ωB97M-V//ωB97X-D3(BJ) gives the silylation channel of the gas-phase MoO2Cl2 + SiH2Cl2 reaction leading to MoO2(SiHCl2)Cl + HCl (remark: not checked against measurements) a ΔH‡(298 K) relative to separated reactants on the singlet surface of 170.2 kJ mol⁻¹.
transition-state theory on r²SCAN+rVV10 gives the reaction [C6H15O3Si]* + Ru(dmbd)(CO)3 → [C6H15O3Si]Ru(dmbd)(CO)2* + CO (Ru(dmbd)(CO)3 = tricarbonyl(2,3-dimethylbutadiene)ruthenium) at a full inhibitor layer of trimethoxy(propyl)silane (bound by Si(nPr)(OMe)3 → SiC6H15O3* + ½ H2; 1.9 per nm²) on bare Ru(0001) slab (1.57 nm² supercell, gas pressure 10 Pa) (remark: not checked against measurements; with estimated vibrations) a base-10 logarithm of the Arrhenius A factor for reaction from the adsorbed precursor state in s⁻¹ at 250 °C of 11.7 and a log10 of the rate constant from the adsorbed state in s⁻¹ at 250 °C of -5.0.
rev-vdW-DF2 predicts that the reaction Mo(Cp)* + H* → Mo* + CpH* on Si-terminated hexagonal MoSi2(10-11) (remark: this method puts whole depositions too far uphill) has a reaction energy at infinite separation of the adsorbed species of 1.93 eV.
rev-vdW-DF2 with HSE06 band edges gives the In_Hf defect in HfZrO4 [P2_1] (ordered compound, μi set to the pure elements) (remark: not checked against measurements) a formation energy with the Fermi level at midgap of 6.07 eV and a lowest-formation-energy charge state at midgap of -1 e.
ωB97M-V//ωB97X-D3(BJ) gives the gas-phase dissociative electron attachment e⁻ + AsEt → As + C2H5⁻ (remark: not checked against measurements) a thermodynamic threshold energy at 0 K of 2.50 eV.
PBEsol on rescaled r²SCAN geometries predicts that a free-standing 0.65 nm thick (11-20) film of MoP [P-6m2] (4 monolayers) (remark: not checked against measurements) has an energy per atom relative to the bulk crystal at 0 K of 0.734 eV atom⁻¹ and a surface excess energy based on nominal area at 0 K of 2.67 J m-2.
PBEsol ΔSCF on r²SCAN+rVV10 geometries predicts that an O atom (in C9H21HfO3; bonded to C and Hf; accepting an H bond from O; one of 3 alike) of the adsorbed product of the step O-H* + Hf(OiPr)4 → O-Hf(OiPr)3* + iPrOH on silanol-terminated SiO2 (α-cristobalite, (101) face) with 4.9 single ≡Si–OH sites per nm² (at a coverage of 0.61/nm²) (remark: not checked against measurements; the product may have lower forms) has a core-level O 1s binding-energy shift (relative to O bonded to C and Hf in gaseous Hf(OiPr)4) of 0.27 eV.
ωB97M-V//ωB97X-D3(BJ) gives gaseous Al(OH)3 (name: trihydroxoaluminium) (remark: not checked against measurements) an IE_v of 11.86 eV and an IP_ad of 10.94 eV.